Computed values

1. Cd3MgZn2O6 [P31m], (10-10) surface, 10.1 Å film: HSE06@PBE ionization potential (IP) 7.02 eV
2. ilmenite-type MgGeO3 [R-3], (0001) surface, 13.9 Å film: HSE06@PBE ionization potential (IP) 7.15 eV